First-principles data

* 3C-silicon carbide [F-43m, no. 216], interstitial hydrogen atom paired with a boron substitutional on silicon, in its lowest form at each charge: DD-r²SCAN (remark: not checked against measurements) lowest principal elastic dipole moment at charge 0 (positive sign: defect expands the lattice) -8.2 eV, second-largest principal component of the elastic dipole tensor for charge state 0 (positive if the defect expands the lattice) -8.2 eV, largest principal value of the elastic dipole tensor in charge state 0 (positive for lattice expansion) 10.7 eV
* monoclinic hafnium dioxide [P21/c, no. 14], titanium substitutional on hafnium paired with a carbon substitutional on oxygen, in its lowest form at each charge: DD-r²SCAN (remark: not checked against measurements) minimum eigenvalue of the elastic dipole tensor P(q = +2), electron chemical potential at the VBM (positive for a defect that expands the host) -8.0 eV, middle principal elastic dipole moment at charge +2, Fermi level at VBM (sign convention: positive expands the crystal) -5.9 eV, P1 in the +2 charge state for EF = Ev (elastic dipole principal values ordered P1 ≥ P2 ≥ P3, positive for dilatation of the crystal) 2.4 eV
* c-silicon, substitutional nickel, in its lowest form at each charge: DD-r²SCAN (remark: the spin is unsure) lowest principal elastic dipole moment at charge 0 (positive sign: defect expands the lattice) -10.4 eV, second-largest principal component of the elastic dipole tensor for charge state 0 (positive if the defect expands the lattice) -9.9 eV, largest principal value of the elastic dipole tensor in charge state 0 (positive for lattice expansion) 4.7 eV
* wurtzite gallium(III) nitride, mercury substitutional on gallium, in its lowest form at each charge: DD-r²SCAN (remark: not checked against measurements) lowest principal elastic dipole moment at charge 0 (positive sign: defect expands the lattice) 9.6 eV, second-largest principal component of the elastic dipole tensor for charge state 0 (positive if the defect expands the lattice) 14.2 eV, largest principal value of the elastic dipole tensor in charge state 0 (positive for lattice expansion) 15.4 eV